DFT results

With r2SCAN, we obtain for eta2-CuAl a root-mean-square Fermi velocity of 11.04 10⁵ m/s. Calculations on RaAl₄ in #139 with r2SCAN yield a root-mean-square Fermi velocity of 7.29 10⁵ m/s, a plasma frequency along a of 4.19 eV, a plasma frequency along b of 4.19 eV and a plasma frequency along c of 2.07 eV. Calculations on YCuAl in #189 with r2SCAN yield a root-mean-square Fermi velocity of 4.16 10⁵ m/s. Calculations on NiRu₂Al₃ in #164 with r2SCAN yield a root-mean-square Fermi velocity of 7.82 10⁵ m/s, a plasma frequency along a of 5.37 eV, a plasma frequency along b of 5.37 eV and a plasma frequency along c of 4.71 eV.